the gas-phase dissociation Zr(vinyl)(NMe2)3⁻ → Zr(NMe2)3⁻ + C2H3 by ωB97M-V//ωB97X-D3(BJ) (remark: not checked against measurements; the ion is at best metastable) => dissociation energy at 0 K 3.40 eV
thermal TiSi<sub>2</sub> ALD on Si-terminated C49-TiSi<sub>2</sub>(021) (a < c < b) using TiBr<sub>4</sub>/SiH<sub>3</sub>N(CH<sub>3</sub>)<sub>2</sub> cycles, doses: 10 Pa for 2 s then 100 Pa for 10 s, with 5 s purges by a mean-field microkinetic model on rev-vdW-DF2 (worse than guessing on published processes) (remark: this model missed its lab check; some by-products' volatility is assumed; no growth of TiSi2, with solid C favoured; that may be false, as this functional puts deposition too far uphill) => net number of Si atoms deposited per unit area per cycle at 100 °C 0.00 atoms/nm², net number of Ti atoms deposited per unit area per cycle at 100 °C 0.00 atoms/nm², net number of Si atoms deposited per unit area per cycle at 200 °C 0.00 atoms/nm², net number of Ti atoms deposited per unit area per cycle at 200 °C 0.00 atoms/nm², net number of Si atoms deposited per unit area per cycle at 300 °C 0.066 atoms/nm², net number of Ti atoms deposited per unit area per cycle at 300 °C 0.033 atoms/nm²
aqueous [TiCl2(OH)(H2O)3], octahedral, doublet by ωB97M-V/SMD//B3LYP-D4 with 12 explicit outer waters => net IAO charge on the outer-sphere waters 0.23 e
Ni2Al3 in P-3m1, free-standing 1.4 nm thick (11-20) film, 7 atomic layers by DFT-r2SCAN => relaxed interlayer spacing d_1,2 (layers numbered from the top) 1.974 Å, relaxed interlayer spacing d_2,3 (layers numbered from the top) 2.003 Å, relaxed interlayer spacing d_3,4 (layers numbered from the top) 2.004 Å